Within PBE+D3, a freestanding sheet of ordered GaTe0.5Se0.5 (space group P3m1) (4-layer) is found to have an EA of 4.1 eV. a (001)-oriented rutile GeO2 surface (slab thickness = 5.8 Å) was studied in PBE+rVV10L, where its EA equals 5.9 eV. A freestanding sheet of As2Se3 (space group P2_1/c) (3-layer) was studied in PBE+D3, where its EA equals 3.8 eV. a (11-20)-oriented hexagonal delafossite ScCuO2 surface (slab thickness = 4.8 Å) was studied in GGA-PBE, where its EA equals 2.1 eV.